DFT results

Q: What does DFT (r2SCAN) give for BiAgRb₂Br₆ (Fm3̄m, #225) (+2% uniaxial strain along [111])?
A: The unit-cell parameter a is 11.30 Å, the ρ_calc is 4.455 g/cm3, the ⟨dNN⟩ is 3.036 Å, the shortest center-to-vertex distance in the Ag coordination polyhedron is 2.799 Å, the maximum distance from Ag to its first-shell neighbors is 2.799 Å and the average transverse strain is -0.734 %.

Q: What does DFT (r2SCAN) give for Ni₂Pt₅Co₂Pd (P2/m, #10)?
A: The electronic DOS in a window of about ±0.2 eV centered on the Fermi energy is 0.826 states/eV per atom, the spin polarization near the Fermi level is -51.12 %, the polycrystalline shear modulus in the Voigt-Reuss-Hill approximation is 88.94 GPa, the polycrystalline Young's modulus (Hill) is 235.5 GPa, the maximum atom-resolved spin moment is 2.215 μB and the Poisson's ratio (Hill) is 0.324.

Q: What does N12 give for PbBeNa₂P₂ (P3m1, #156)?
A: The B0 is 38 GPa.

Q: What does SevenNet-0 (machine-learned potential) give for AuTaCl6 (R-3)?
A: The formation energy from the elements is -1.03 eV per atom.